Calculated properties

crystal	symmetry	system	method	result
MgZnSn2O6	R3	+2% biaxial strain in the (0001) plane, other dimensions held	DFT-PBEsol	calculated band gap 1.72 eV
SnSi2Ge3	P3m1, no. 156	-	DFT-PBEsol	cell parameter a 4.055 Å; c-axis lattice parameter 9.969 Å; crystallographic density Dx 4.595 g cm⁻³; mean distance to the closest neighbouring atom 2.437 Å; d_min(Sn–first shell) 2.555 Å; first-shell Sn bond distance (max.) 2.638 Å